Calculated properties

ωB97M-V//r²SCAN+rVV10 predicts that the reaction GeH4(g) + Cl* → GeH3* + HCl(g) (exchange with a surface group; the two bonds swap partners) at a surface Ge atom next to Ge on Cl/Si(001)-(2×1) (slab model with a 2.36 nm² lateral cell) (remark: not checked against measurements; includes a rearrangement after desorption) has an overall kinetic barrier for reaction and desorption (largest cumulative climb between any state and a later one) of 1.59 eV.
BEEF-vdW on rescaled rev-vdW-DF2 geometries gives inward B diffusion at stepped Mo(321) (B coverage 1.8 atoms/nm², from the most stable surface site to the most stable subsurface site up to 2.15 Å deep) (remark: not checked against measurements) an overall barrier height excluding zero-point energy of 2.03 eV.
HSE06-D3(BJ)//r²SCAN+rVV10 with a ωB97M-V cluster correction predicts that the etch step (*O)3SiF + HF(g) + H2O(g) → (*O)2SiF2 + *OH + H2O(g) (HF breaking the Si-O back bond, with H2O as the proton's relay) on (101) face of low cristobalite (SiO2) bearing 4.9 F atoms per nm² (simulation box with 1.63 nm² in-plane area) (remark: r2SCAN+rVV10 missed its lab check on barriers; a better way to the gas may need less; a lower path may exist) has an overall barrier height (greatest energy of any state above any preceding one, desorption steps included) of 0.99 eV.
HSE06-D3(BJ)//r²SCAN+rVV10 gives the reaction H(g) + Br* → HBr(g) (abstraction by a radical) at a surface Si atom on Br/Si(111) (slab model with a 1.15 nm² lateral cell) (remark: r2SCAN+rVV10 missed its lab check on barriers) an overall kinetic barrier for reaction and desorption (largest cumulative climb between any state and a later one) of 0.37 eV.
ωB97M-V//r²SCAN+rVV10 gives the reaction OH* + MeSO3H → O3SMe* + H2O (surface group's replacement) on hydroxylated monoclinic HfO2(-111), with 2.3 terminal OH and 2.3 bridging OH per nm² (1.31 nm² cell) (remark: not checked against measurements; no saddle was found; the barrier from the intact adsorbed state is unknown) an overall kinetic barrier for reaction and desorption (largest cumulative climb between any state and a later one) of 1.28 eV.
rev-vdW-DF2 predicts that outward diffusion of F at the Si-terminated C54-TiSi2(111) surface (axes a < b < c, 1.5 F atoms/nm², from its most stable site up to 2.15 Å deep to that on the surface) (remark: not checked against measurements; the clean surface is partly reconstructed) has an overall barrier height excluding zero-point energy of 0.02 eV, a zero-point energy (ZPE) contribution to the activation barrier of -0.01 eV and a preexponential factor A at 300 °C of 5.1e+12 s⁻¹.
rev-vdW-DF2//r²SCAN+rVV10 gives the ligand transfer F* + Hhfac → hfac* + HF, which hands hfac to a top Zr atom (originally bonded to 5 F and 3 O) on fluorinated monoclinic ZrO2(-111), with 18.0 F per nm² (1.33 nm² cell) (remark: r2SCAN+rVV10 missed its lab check on barriers; a lower path may exist; includes a rearrangement after desorption; the starting site has a lower form; the surface is metastable, as it has a lower form) an overall barrier height with desorption, max(Ej − Ei) for state j after state i of 1.24 eV.
RPBE on rescaled rev-vdW-DF2 geometries predicts that outward migration of hydrogen at Ir(111) (H overlayer of areal density 15.5 nm⁻² (9 atoms per cell), most weakly held atom rising from its optimal site 2.15 to 4.3 Å beneath the surface to its optimal site no more than 2.15 Å beneath it, remainder left adsorbed) (remark: not checked against measurements) has an overall barrier height excluding zero-point energy of 0.26 eV.
RPBE on rescaled rev-vdW-DF2 geometries gives hydrogen ingress at the (111) face of copper (H coverage 9.9 nm⁻² (5 per cell), least strongly bound atom, lowest-energy subsurface site at depth ≤ 2.15 Å → lowest-energy site at depth 2.15–4.3 Å, others stay on the surface) (remark: not checked against measurements) an overall barrier height excluding zero-point energy of 0.31 eV.